Task: estimate the PBE0-D3(BJ)//ωB97X-D3(BJ) result for the reaction of MoO(NH2)2Cl2 with NH3 to form MoO(NH2)3Cl and HCl in the gas phase (remark: the same calculation in ωB97M-V missed its lab check on activation energies; a lower saddle may exist).
Answer: relative enthalpy ΔH of the singlet TS in step 1 of 2 at 298 K (separated reactants as zero) 34.0 kJ mol⁻¹

Task: estimate the harmonic transition-state theory on RPBE//rev-vdW-DF2 result for HCl* → Cl* + H* on Si-terminated IrSi(011) (b < a < c setting) with 10.2 P/nm² preadsorbed (lateral cell area: 1.57 nm²) (remark: the surface itself rearranges).
Answer: log10 of the forward rate coefficient in s⁻¹ at 200 °C 5.4, log10 of the forward rate coefficient in s⁻¹ at 300 °C 6.6, log10 of the forward rate coefficient in s⁻¹ at 400 °C 7.4 and log10 of the reactive uptake coefficient per gas-surface collision at T = 300 °C -8.4

Task: estimate the HSE06 on r²SCAN geometries result for an O atom (bonded to 3 In; to 3 In and 1 Zn without the defect; 3.95 Å from the defect) at interstitial H (charge -1; as a hydroxyl; nearest metals Zn at 2.5 Å, Zn at 2.6 Å, Zn at 2.7 Å, Zn at 2.7 Å and Zn at 2.8 Å) in indium zinc oxide (amorphous, 1 In per 3 Zn) (remark: such values missed their lab check; a learned potential made the glass; it may ionize in a larger cell; metals trap two of the electrons, and in HSE06 such forms are almost never as stable as charge +1; includes a lasting rearrangement of the glass).
Answer: ¹⁷O quadrupolar coupling constant C_Q 4.92 MHz

Task: estimate the r²SCAN+rVV10 result for one H2 molecule in amorphous In2O3 network (remark: not checked against measurements; a learned potential made the glass; for the intact gas, which may also react with the glass).
Answer: binding energy at the deepest site in the host (free gas as zero, negative if bound, median across 5 cells) 0.36 eV and solution energy E_sol including ZPE at the lowest-energy site (vs. the free gas, negative = bound, median of 5 cells) 0.52 eV

Task: estimate the r²SCAN on HSE06 geometries result for a Ni dopant on a Ti site (Ni_Ti) in anatase titanium(IV) oxide (charge +2, spin 1, about C2 symmetry, nucleus: O with 3 Ti at 1.92 to 1.99 Å, 2.75 Å from the atom with the most spin, mean of 2 alike) (remark: a lower, rearranged state exists).
Answer: ¹⁷O NQCC -1.07 MHz and integrated spin magnetization in the atom's Voronoi volume 0.041 electrons

Q: What does optB88-vdW//rev-vdW-DF2 give for the reaction Si2Cl6* → SiCl2SiCl3* + Cl* on Si-terminated PtSi(011) (axes b < a < c) precovered with 3.8 CH3 per nm² (1.58 nm² cell) (remark: the same calculation in rev-vdW-DF2 missed its lab check on clean surfaces' barriers; DFT didn't follow the whole path)?
A: The ETS − EIS, with the adsorbed reactant as initial state is 0.46 eV, the ETS − E(gas-phase reactant) is -0.33 eV and the transition-state energy relative to that on the clean surface, both referenced to the gas phase is -0.11 eV.

Task: estimate the r²SCAN+rVV10 result for polar orthorhombic (Pca21) ZrO2 with Ba on 6.25% of the cation sites and Nb on 12.5% of the cation sites (stress-free, one quasi-random Zr26Nb4Ba2O64 cell) (remark: not checked against measurements).
Answer: BH 174 GPa and shear modulus (Voigt–Reuss–Hill average) 92 GPa

Q: What does r²SCAN give for heavily doped AlSb (F-43m) with 1.56% substitution of Sb by O ([O] = 2.7×10²⁰ cm⁻³) (q = 0 dopants in a periodic supercell, undoped-host r2SCAN+rVV10 lattice parameters, 3m site symmetry, scalar-relativistic) (remark: not checked against measurements)?
A: The calculated centroid of the second-lowest majority-spin impurity band in the band gap, measured from the valence band maximum is 1.31 eV, the calculated onset of the second-lowest majority-spin impurity band in the band gap above the VBM is 1.08 eV, the calculated maximum energy of the second-lowest majority-spin in-gap impurity band above the VBM is 1.46 eV, the filling of the second-lowest majority-spin dopant-induced band in the gap is 0.0 %, the fraction of the second-lowest majority-spin impurity band in the gap localized on O is 4 % and the 2nd-lowest majority-spin in-gap IB weight on O's neighbors is 27 %.